BHF* → BH* + F* on Ir(111)
functional: harmonic transition-state theory on rev-vdW-DF2
remark: this method missed its lab check on barriers; only an estimate, as no saddle converged
log10 k_fwd (s⁻¹) at 200 °C: 2.9
log10 k_fwd (s⁻¹) at 300 °C: 4.4
log10 k_fwd (s⁻¹) at 400 °C: 5.6
log10 of the reverse reaction rate per site in s⁻¹ at unit coverages and 300 °C: 9.2